Simulation summary

vacant O site near the boundary between non-crystalline HfO2 and non-crystalline In2O3, 1.3 Å into the amorphous In2O3 from interface 1, total charge +2, reaction: H in the O vacancy + H on a nearby anion → the vacancy + H2; r²SCAN (remark: one path at one site in one model; the reactants have a lower arrangement; only H's modes are counted; not checked against measurements); zero-point correction to the forward barrier (with hydrogen) -0.134 eV; zero-point correction to the forward barrier (with deuterium) -0.095 eV; zero-point correction to the reverse barrier (with hydrogen) -0.080 eV; zero-point correction to the reverse barrier (with deuterium) -0.057 eV; zero-point correction to the reaction energy (with hydrogen) -0.054 eV; zero-point correction to the reaction energy (with deuterium) -0.038 eV
amorphous SiO2 surface with an OH density of 4.1 nm⁻², reaction [C4H10O2Si]H* + Ru(EtCp)2 → [C4H10O2Si]Ru(EtCp)* + EtCpH (Ru(EtCp)2 = bis(ethylcyclopentadienyl)ruthenium) at a full inhibitor layer of butyltrihydroxysilane (bound by Si(nBu)(OH)3 + H* → SiC4H11O2* + H2O; 2.8 per nm²), 1.45 nm² surface unit cell; r2SCAN+rVV10 (remark: one patch of a glass that a learned potential made; the slab has a lower form); Bader charge of the reacting O atom at the transition state -1.44 e; Bader charge of the reacting H atom at the transition state 0.44 e; Bader charge of the reacting Ru atom at the transition state 0.76 e; Bader charge of the reacting C atom at the transition state -0.20 e
reaction Ru(MeCp)2* + O* → Ru(cyclo[C(CH2)CHCHCHCH])(MeCp)* + OH* on Ru(0001); RPBE//rev-vdW-DF2; activation barrier from the separately adsorbed reactants 1.68 eV
the gas-phase dissociative electron attachment e⁻ + MePO3H2 → CH2P(O)(OH)2⁻ + H, parent molecule: methylphosphonic acid; r2SCAN-D4//ωB97X-D3(BJ) (remark: not checked against measurements); thermochemical threshold energy at 0 K 2.54 eV
the gas-phase reaction EtCpH → cyclo[C(CHCH3)CHCHCHCH] + H2, EtCpH: 1-ethylcyclopentadiene; transition-state theory on PBE0-D3(BJ) with Lindemann falloff (remark: the same calculation in ωB97M-V missed its lab check on main-group rates); log10 of the rate constant in s⁻¹ (300 °C, in 100 Pa of N2) -21.3
HCl-adsorbed hydroxylated m-ZrO2 (001) surface, 7.5 bridging OH groups/nm², coverage 0.93 per nm², reacted: split into Cl (on Zr) and H (on O), 1 Cl-H bond opened; RPBE-D3//r2SCAN+rVV10 (remark: not checked against measurements; other products may be lower); reactive adsorption energy from the gas (negative if exothermic) -1.17 eV
amorphous InGaZnO4 (cooled at 3 K/ps), Ga atom (bonded to 4 O; 3.84 Å from the defect) at an O vacancy (charge 0; the missing O was bonded to 1 In, 1 Ga and 2 Zn; nearest metals Zn at 1.7 Å, Ga at 1.8 Å, Zn at 2.3 Å, In at 2.4 Å and Zn at 2.9 Å); r²SCAN (remark: such values missed their lab check; a learned potential made the glass); quadrupole coupling C_Q of ⁷¹Ga -10.6 MHz; field-gradient asymmetry η 0.60
all-amorphous HfO2-on-InGaZnO4 stack, O atom (bonded to 1 Zn at 1.92 Å and 2 In at 2.06 to 2.10 Å; 3.2 Å from the defect's centre; 4.6 Å into the amorphous InGaZnO4 from the interface) at an O vacancy (charge 0; 5.2 Å into the amorphous InGaZnO4 from the interface) in a stack; r2SCAN ΔSCF on HSE06 geometries (remark: atoms' shifts narrowly missed their lab check; one small model of the interface); core-level O 1s binding-energy shift (relative to the mean line inside the amorphous InGaZnO4 without the defect) -1.02 eV
the reaction Ta(NH2)(HF)* → Ta(NH2)* + HF* on N-terminated ε-TaN(10-11); RPBE//rev-vdW-DF2 (remark: freeing the products takes more than this barrier; a reactant or product has no intact minimum); activation barrier from the adsorbed reactant 0.13 eV
Si(111) surface with each topmost Si atom bonded to one H atom, etch step (*Si)GeCl3 + H2O(g) → *SiH + GeCl3(OH)(g) (H2O breaking the last Ge-Si back bond), 1.15 nm² supercell; HSE06-D3(BJ)//r2SCAN+rVV10 with a CCSD(T) cluster correction (remark: r2SCAN+rVV10 missed its lab check on barriers); activation barrier (from the adsorbed state) 2.76 eV; transition-state energy (relative to the separated reactants) 2.55 eV; reverse barrier (from the adsorbed products) 2.30 eV
hydroxylated wurtzite ZnO(0001), with 5.6 bridging OH per nm², band of the bend of OH bonded to Mo and Zn (the higher in wavenumber of 2 such; one mode per cell) at the reacting site after the step O-H* + MoO2Cl2 → O-MoO2Cl* + HCl, 1.1 nm² cell; r2SCAN+rVV10 (remark: such values missed their lab check in r2SCAN+rVV10; the slab has an unscreened polarization field; the product may have lower forms); harmonic wavenumber 894 cm-1; harmonic wavenumber with D in place of H 669 cm-1
rutile SnO2 (P42/mnm), interstitial O, charge +1, spin 1/2, about C1 symmetry, nucleus: Sn with 7 O at 1.94 to 2.34 Å, 2.28 Å from the atom with the most spin; r2SCAN on HSE06 geometries (remark: the isotropic part lacks core polarization); isotropic ¹¹⁹Sn hyperfine coupling a -16.5 MHz; axial ¹¹⁹Sn hyperfine coupling b (A∥ = a + 2b) 0.47 MHz
*WCl6 + *Si → *WCl5 + *SiCl on W(110); harmonic transition-state theory on RPBE//rev-vdW-DF2 (remark: the path may rise further; only an estimate, as no saddle converged); log10 of the forward rate constant in s⁻¹ (200 °C, per site at unit coverages) 8.0; log10 of the forward rate constant in s⁻¹ (300 °C, per site at unit coverages) 8.7; log10 of the forward rate constant in s⁻¹ (400 °C, per site at unit coverages) 9.2; log10 of the backward rate constant in s⁻¹ (300 °C, per site at unit coverages) -16.2
W(CO)4(ads) on Si-terminated WSi2(112), tetragonal phase; rev-vdW-DF2; longest C-O bond length within the adsorbate 1.40 Å
HCO(ads) → CH(ads) + O(ads) on the Ir(211) surface; r2SCAN+rVV10//rev-vdW-DF2 (remark: the same calculation in rev-vdW-DF2 missed its lab check); activation barrier from the adsorbed reactant 0.95 eV
4H hexagonal SrSnO3, stress-free; GGA-PBEsol (remark: not checked against measurements; the 4H hexagonal cell's phonons weren't tested); energy relative to the perovskite phase 431.4 meV per formula unit
Si-site B complexed with H in the vicinity of the Si(001)–SiO2 interface, d_int = 3.7 Å (in Si, from interface #1); HSE (remark: one site in one model; the passivant doesn't stay bonded at the defect; its depth differs with its charge; not checked against measurements); binding energy (positive if bound) relative to a free H atom (charge -1 before and after) 1.06 eV
beta-silicon nitride (P6_3/m), carbon–carbon defect pair (C_N–C_Si), charge +2, spin 1/2, on the N site with 3 Si at a mean 1.73 Å, about Cs symmetry, nucleus: Si with 4 N at 1.71 to 1.74 Å, 2.78 Å from the atom with the most spin, mean of 2 alike; PBEsol on HSE06 geometries (remark: the isotropic part lacks core polarization); isotropic ²⁹Si hyperfine coupling a -71.7 MHz; axial ²⁹Si hyperfine coupling b (A∥ = a + 2b) -5.07 MHz
gas-phase reaction CH3CHCHCCH → CH2CCHCCH + H2; RPBE//PBE0-D3(BJ) (remark: not checked against measurements); reaction enthalpy at 298 K 156.3 kJ/mol
amorphous In-Ga-Zn oxide (In:Ga:Zn = 10:1:1), In atom (bonded to 6 O at 2.10 to 2.22 Å), defect-free, quenched sample 4; r2SCAN with semicore states (remark: such values missed their lab check, which had only other elements; a learned potential made the glass); quadrupole coupling C_Q of ¹¹⁵In 152 MHz
bare monoclinic WO3(001), ordered monolayer of the sulfonic acid C6H6O3S (R-SO3H → RSO3* + H*, R = phenyl, H* on a surface anion), 1.84 molecules per nm², 1 per cell; rev-vdW-DF2 (remark: this kind of calculation missed its lab check; protons moved, so the layer isn't quite the equation's product); monolayer thickness (from the uncoated surface's top atom to the molecules', not counting H) 3.5 Å
alpha-aluminum oxide, iridium interstitial defect (Ir_i), total magnetic moment 0 μB for q = +3 and 1 μB for q = +2, metastable configuration at q = +2; HSE (remark: the same atoms are lower as another defect; such energies were too low in their lab check); vertical emission energy if radiative (electron capture at charge +3) 1.65 eV; vertical photoionization energy (electron release from charge +2) 5.39 eV; vertical emission energy if radiative (hole capture at charge +2) 2.72 eV; vertical photoionization energy (hole release from charge +3) 6.47 eV
lone Ru atom on free-standing graphene with a V3 trivacancy, relaxed adsorption geometry; r2SCAN+rVV10; Bader charge of Ru 0.81 e; Hirshfeld moment of Ru 0.00 μB; net spin moment 0 μB; shortest Ru-C distance 2.01 Å
gaseous TiF4(AsH3), name: (arsine)tetrafluorotitanium; ωB97M-V//ωB97X-D3(BJ) (remark: not checked against measurements); vertical ionization energy 11.12 eV; adiabatic ionization energy (the cation is in loosely held pieces) 9.48 eV; vertical electron affinity 0.70 eV; adiabatic electron affinity 1.81 eV; anion vertical detachment energy 2.89 eV
gas-phase dissociative electron attachment e⁻ + Si(NMe2)3 → Si(NMe2)2 + NMe2⁻; r2SCAN-D4//ωB97X-D3(BJ) (remark: not checked against measurements); thermochemical threshold energy at 0 K 1.63 eV
gaseous GeHMe3⁺, doublet, cation of: trimethylgermane; ωB97X-D3(BJ); zero-point energy 3.128 eV
Be-doped tetragonal (P42/nmc) Hf0.5Zr0.5O2 with Be on 3.12% of cation sites and compensating vacancies on 1.56% of O sites, in-plane lattice fixed to the polar phase's (111) plane at 0% biaxial strain, most stable orientation of this phase, one Zr16Hf15BeO63 special quasirandom structure; r2SCAN+rVV10 (remark: not checked against measurements; the tetragonal cell is distorted, and is tetragonal only on average); shortest edge of the pseudocubic cell 5.070 Å; middle edge of the pseudocubic cell 5.092 Å; longest edge of the pseudocubic cell 5.154 Å
gas-phase EI fragmentation InHF + e⁻ → [InF]⁺ + H + 2e⁻; r2SCAN-D4//ωB97X-D3(BJ) (remark: not checked against measurements); thermochemical threshold energy at 0 K 10.72 eV
amorphous In-Ga-Zn oxide (In:Ga:Zn = 2:1:1), Zn atom (bonded to 4 O; to 5 O without the defect; 2.10 Å from the defect) at an O vacancy (charge +2; the missing O was bonded to 1 In, 1 Ga and 1 Zn; nearest metals Ga at 2.1 Å, Zn at 2.1 Å, In at 2.3 Å, In at 3.7 Å and In at 3.8 Å); HSE06 on r2SCAN geometries (remark: such values missed their lab check; a learned potential made the glass; the sign means little, as η is near 1); quadrupole coupling C_Q of ⁶⁷Zn -18.0 MHz
thermal ALD growth of Rh on the Rh(111) surface by alternating pulses of (η5-C5H4Et)Rh(CO)2 and O3, doses: 10 Pa for 2 s then 100 Pa for 10 s, with 5 s purges; a mean-field microkinetic model on r2SCAN+rVV10//rev-vdW-DF2 (worse than guessing on published processes) (remark: this model missed its lab check; the model has no sink for the precursor's carbon, so any that stays limits growth; the slab's lower magnetic state isn't used); lowest temperature of the ALD window (scanned from 50 to 400 °C) 175 °C
TaH2Cp adsorbed on Si-terminated TaSi2(10-12); rev-vdW-DF2 (remark: this method missed its lab check; the surface itself rearranges); formation energy (against Ta(s), CH4(g) and H2(g)) 2.96 eV
elementary step BBB* → B2* + B* at the Al/Sc-terminated (111) surface of Al3Sc; harmonic transition-state theory on rev-vdW-DF2 (remark: this method missed its lab check on barriers; the surface itself rearranges; an adsorbed atom has sunk below the surface); log10 of the backward rate constant in s⁻¹ (300 °C, per site at unit coverages) -2.7